First-principles data

1. BaInO6I in P312: B3LYP bulk modulus B 80 GPa
2. SrGeTa2O8 in C2/m, no. 12: GGA-PBEsol bulk modulus B 50 GPa